Task: estimate the transition-state theory on optB88-vdW//r²SCAN+rVV10 result for tetrakis(dimethylamido)hafnium adsorbed on a full inhibitor layer of benzotriazole (bound by benzotriazole + NH2* → C6H4N3* + NH3; 3.4 per nm²), less one molecule per cell, on amorphous Si3N4 with 4.3 NH2 and 4.3 NH per nm² (1.16 nm² cell) (remark: not checked against measurements; one patch of a glass that a learned potential made; the slab has a lower form; with estimated vibrations).
Answer: Arrhenius activation energy E_a,des for desorption of the intact molecule, T = 250 °C 1.26 eV, common logarithm of k_des in s⁻¹ for the molecularly adsorbed species leaving intact at 150 °C 4.0, common logarithm of k_des in s⁻¹ for the molecularly adsorbed species leaving intact at 250 °C 6.9 and common logarithm of k_des in s⁻¹ for the molecularly adsorbed species leaving intact at 350 °C 8.9

Task: estimate the transition-state theory on HSE06-D3(BJ)//r²SCAN+rVV10 result for MoCl5 adsorbed on a full inhibitor layer of butylphosphonic acid (bound by BuPO3H2 + OH* → PC4H10O3* + H2O; 3.4 per nm²), less one molecule per cell, on non-crystalline SiO₂ with 4.1 surface OH groups per square nanometer (1.45 nm² supercell) (remark: not checked against measurements; one patch of a glass that a learned potential made; the slab has a lower form; with estimated vibrations).
Answer: Arrhenius activation energy E_a,des for desorption of the intact molecule, T = 400 °C 1.77 eV, common logarithm of k_des in s⁻¹ for the molecularly adsorbed species leaving intact at 250 °C 0.5, common logarithm of k_des in s⁻¹ for the molecularly adsorbed species leaving intact at 400 °C 4.3 and common logarithm of k_des in s⁻¹ for the molecularly adsorbed species leaving intact at 550 °C 6.7

Q: What does transition-state theory on r²SCAN+rVV10 give for MoO2Cl2 adsorbed on a full inhibitor layer of butylphosphonic acid (bound by BuPO3H2 → PC4H10O3* + ½ H2; 5.4 per nm²) on bare (110) face of tungsten (1.48 nm² supercell) (remark: not checked against measurements; the adsorbed precursor is ionized, so this holds only at about one per cell; with estimated vibrations)?
A: The Arrhenius activation energy E_a,des for desorption of the intact molecule, T = 400 °C is 0.95 eV, the log₁₀ of the Arrhenius prefactor for desorption of the intact molecule, in s⁻¹, at 400 °C is 16.4, the common logarithm of k_des in s⁻¹ for the molecularly adsorbed species leaving intact at 250 °C is 7.2, the common logarithm of k_des in s⁻¹ for the molecularly adsorbed species leaving intact at 400 °C is 9.3 and the common logarithm of k_des in s⁻¹ for the molecularly adsorbed species leaving intact at 550 °C is 10.6.

Q: What does transition-state theory on HSE06-D3(BJ)//r²SCAN+rVV10 give for W(CO)6 adsorbed on a full inhibitor layer of (dimethylamino)trimethylsilane (bound by SiMe3(NMe2) + H* → SiC3H9* + C2H7N; 2.7 per nm²), less one molecule per cell, on non-crystalline Al₂O₃ with 7.2 surface OH groups per square nanometer (1.11 nm² supercell) (remark: not checked against measurements; one patch of a glass that a learned potential made; the slab has a lower form; with estimated vibrations)?
A: The Arrhenius activation energy E_a,des for desorption of the intact molecule, T = 250 °C is 0.66 eV, the common logarithm of k_des in s⁻¹ for the molecularly adsorbed species leaving intact at 150 °C is 8.6, the common logarithm of k_des in s⁻¹ for the molecularly adsorbed species leaving intact at 250 °C is 10.2 and the common logarithm of k_des in s⁻¹ for the molecularly adsorbed species leaving intact at 350 °C is 11.2.